{"formula": "α-quartz SiO2", "case": "Mg-B pair (MgSi–BSi), charge -2, spin 1/2, about C1 symmetry, nucleus: O with 1 B at 1.46 Å and 1 Si at 1.59 Å, 2.31 Å from the atom with the most spin", "xc": "HSE06", "principal component of A(¹⁷O) with the smallest absolute value [MHz]": 5.89, "¹⁷O principal hyperfine coupling constant (middle by magnitude) [MHz]": 6.35, "¹⁷O HFC principal value Aii (greatest in magnitude) [MHz]": -23.6, "core-polarization contribution to the ¹⁷O isotropic hyperfine coupling constant [MHz]": 8.01}
{"formula": "monoclinic HfO2", "sg": "P21/c", "case": "interstitial Au, charge 0, spin 1/2, about C1 symmetry, nucleus: O with 3 Hf at 2.12 to 2.23 Å and 1 Au at 2.26 Å, 2.26 Å from the atom with the most spin", "xc": "HSE06", "remark": "this charge is never the stable one", "principal component of A(¹⁷O) with the smallest absolute value [MHz]": -18.2, "¹⁷O principal hyperfine coupling constant (middle by magnitude) [MHz]": -18.4, "¹⁷O HFC principal value Aii (greatest in magnitude) [MHz]": -113, "core-polarization contribution to the ¹⁷O isotropic hyperfine coupling constant [MHz]": 27.3}